{"formula": "MgCa3Si2", "sg": "Pn-3m, no. 224", "xc": "PBE0", "remark": "doubtful: it includes the strain energy of another functional's geometry", "energy of mixing from Mg2Si and Ca2Si in the Fm-3m structure [meV/atom]": 50.20}
{"formula": "Mg7CaSi4", "sg": "P-43m, no. 215", "xc": "PBE0", "remark": "doubtful: it includes the strain energy of another functional's geometry", "energy of mixing from Mg2Si and Ca2Si in the Fm-3m structure [meV/atom]": 15.94}
{"formula": "MgCaSi", "sg": "F-43m, no. 216", "xc": "r²SCAN", "energy of mixing from Mg2Si and Ca2Si in the Fm-3m structure [meV/atom]": -34.39}